DFT results

gaseous Ga(thf)Cl3, from the crystal with space group P21/m, 2 formula units per primitive cell
functional: rev-vdW-DF2
dipole moment μ: 6.92 D
smallest harmonic vibrational wavenumber ν̃_min: 33 cm^-1
d_avg(Ga–Cl): 2.156 Å
d_avg(Ga–O): 2.027 Å

gaseous CH3CH(OH)CH2NCH2
functional: PBE0-D3(BJ)
dipole moment μ: 2.94 D
E_HOMO: -7.59 eV
calculated H-L gap: 6.80 eV
ZPE: 342.9 kJ mol⁻¹
standard molar entropy at 298 K: 346 J/(mol K)

free pair of neutral molybdenum and indium atoms, lowest electronic state found, positive when In carries the partial positive charge
functional: scalar-relativistic r²SCAN
dipole moment at a separation of 0.35 Å: -4.86 D
dipole moment at a separation of 0.4 Å: -1.40 D
dipole moment at a separation of 0.45 Å: -2.42 D
dipole moment at a separation of 0.5 Å: -3.45 D
dipole moment at a separation of 0.6 Å: -4.89 D
dipole moment at a separation of 0.7 Å: -4.49 D

free pair of neutral titanium and nickel atoms, lowest electronic state found, positive when Ni carries the partial positive charge
functional: scalar-relativistic r²SCAN
dipole moment at a separation of 1.8 Å: -1.52 D

gaseous B(AsH3), name: (arsine)boron
functional: ωB97M-V without VV10//ωB97X-D3(BJ)
μ: 3.15 D

gaseous Ga2(C8H15N2)2(Et)4 (C8H15N2 has SMILES CCC(C)N=C1CCC[N-]1), from the crystal with space group P21/c, 2 formula units per primitive cell, hypothetical packing copied from the Al analogue
functional: rev-vdW-DF2
dipole moment μ: 0.84 D
smallest harmonic vibrational wavenumber ν̃_min: 29 cm^-1
d_avg(Ga–N): 2.015 Å
d_avg(Ga–C): 2.002 Å

gaseous Al(OSi(CH3)(OSiH3)2)(CH3)2
functional: ωB97X-D3(BJ)
dipole moment μ: 1.23 D

gaseous Ta(NEt)(NEtMe)3
functional: PBE0-D3(BJ)
electric dipole moment: 1.53 D
E_HOMO: -5.63 eV
calculated H-L gap: 5.36 eV
zero-point vibrational energy: 1053.3 kJ mol⁻¹
standard molar entropy at 298 K: 684 J/(mol K)
strongest IR band position (harmonic): 2980 cm^-1

gaseous Zr(NMe2)3(NSi2H6), NSi2H6: disilylamido
functional: PBE0-D3(BJ)
electric dipole moment: 2.73 D
E_HOMO: -6.25 eV
calculated H-L gap: 5.87 eV
zero-point vibrational energy: 789.0 kJ mol⁻¹
standard molar entropy at 298 K: 658 J/(mol K)
strongest IR band position (harmonic): 982 cm^-1

gaseous Zn(NH2)2
functional: PBE0-D3(BJ)
electric dipole moment: 1.20 D
E_HOMO: -6.87 eV
calculated H-L gap: 6.18 eV
zero-point vibrational energy: 130.8 kJ mol⁻¹
standard molar entropy at 298 K: 301 J/(mol K)
strongest IR band position (harmonic): 404 cm^-1

gaseous Al2(C7H16NO2)2(Me)4 (C7H16NO2 has SMILES COCCNCC(C)(C)[O-]), from the crystal with space group P-1, 2 formula units per primitive cell
functional: rev-vdW-DF2
dipole moment μ: 0.09 D
d_avg(Al–O): 1.917 Å
d_avg(Al–C): 2.000 Å
d_avg(Al–N): 2.227 Å

gaseous C15H30N3O6Sb (SMILES CCN(CC)C(=O)[O][Sb]([O]C(=O)N(CC)CC)[O]C(=O)N(CC)CC), from the crystal with space group R-3, 2 formula units per primitive cell
functional: rev-vdW-DF2
dipole moment μ: 4.23 D
d_avg(Sb–O): 2.108 Å

gaseous Mo(OSiH3)(OH)Cl4
functional: ωB97X-D3(BJ)
dipole moment μ: 1.50 D

gaseous SiF3(NHMe)
functional: PBE0-D3(BJ)
electric dipole moment: 2.97 D
E_HOMO: -7.83 eV
calculated H-L gap: 7.42 eV
zero-point vibrational energy: 169.1 kJ mol⁻¹
standard molar entropy at 298 K: 361 J/(mol K)
strongest IR band position (harmonic): 957 cm^-1

gaseous [InCl2(SH)]2
functional: PBE0-D3(BJ)
electric dipole moment: 0.06 D
E_HOMO: -9.04 eV
calculated H-L gap: 6.47 eV
zero-point vibrational energy: 65.3 kJ mol⁻¹
standard molar entropy at 298 K: 519 J/(mol K)
strongest IR band position (harmonic): 389 cm^-1

free pair of neutral germanium and gold atoms, lowest electronic state found, positive when Au carries the partial positive charge
functional: scalar-relativistic r²SCAN
dipole moment at a separation of 0.35 Å: -1.63 D
dipole moment at a separation of 0.4 Å: -1.90 D
dipole moment at a separation of 0.45 Å: -3.70 D
dipole moment at a separation of 0.5 Å: -4.63 D
dipole moment at a separation of 0.6 Å: -3.42 D
dipole moment at a separation of 0.7 Å: -2.71 D

free pair of neutral nickel and gallium atoms, lowest electronic state found, positive when Ga carries the partial positive charge
functional: scalar-relativistic r²SCAN
dipole moment at a separation of 0.25 Å: -2.98 D
dipole moment at a separation of 0.3 Å: -0.63 D
dipole moment at a separation of 0.35 Å: 0.12 D
dipole moment at a separation of 0.4 Å: 0.41 D
dipole moment at a separation of 0.45 Å: 0.56 D
dipole moment at a separation of 0.5 Å: 0.71 D

gaseous P(CF3), name: (trifluoromethyl)phosphorus
functional: ωB97M-V without VV10//ωB97X-D3(BJ)
μ: 1.59 D

free pair of neutral gallium and tantalum atoms, lowest electronic state found, positive when Ta carries the partial positive charge
functional: scalar-relativistic r²SCAN
dipole moment at a separation of 2.4 Å: 0.35 D

free pair of neutral silicon and vanadium atoms, lowest electronic state found, positive when V carries the partial positive charge
functional: scalar-relativistic r²SCAN
dipole moment at a separation of 1.6 Å: 1.50 D
dipole moment at a separation of 1.8 Å: 2.31 D
dipole moment at a separation of 2 Å: 2.90 D

gaseous HfCpF2, name: (cyclopentadienyl)difluorohafnium
functional: ωB97M-V without VV10//ωB97X-D3(BJ)
μ: 2.98 D

gaseous As(vinyl)2, name: divinylarsenic
functional: ωB97M-V without VV10//ωB97X-D3(BJ)
μ: 0.81 D

gaseous Co(CF3)(CO)4
functional: PBE0-D3(BJ)
electric dipole moment: 2.94 D
E_HOMO: -8.06 eV
calculated H-L gap: 6.47 eV
zero-point vibrational energy: 126.6 kJ mol⁻¹
standard molar entropy at 298 K: 472 J/(mol K)
strongest IR band position (harmonic): 2160 cm^-1

gaseous ZnMe(nPr), name: methyl(propyl)zinc
functional: ωB97M-V without VV10//ωB97X-D3(BJ)
μ: 0.26 D